Calculated properties

Compound & Case & Functional & Remark & In 3d core-level shift (CLS) from the mean In binding energy in the pristine film [eV] \\
\hline
InGaZnO$_{4}$ with an amorphous structure & In atom (neighbours O at 2.06, 2.09, 2.12 and 2.22 Å; H at 1.82 Å; nearest metal In at 3.20 Å; 1.82 Å from the defect) at an O vacancy holding two H (charge 0; as one H on metal and a hydroxyl; the missing O was bonded to 3 In; nearest metals In at 2.0 Å, In at 2.1 Å, In at 2.3 Å, Zn at 3.0 Å and Zn at 3.2 Å) & LAK ΔSCF on r2SCAN geometries & not checked against measurements; a learned potential made the glass; it may ionize in a larger cell; includes a lasting rearrangement of the glass & -0.14 \\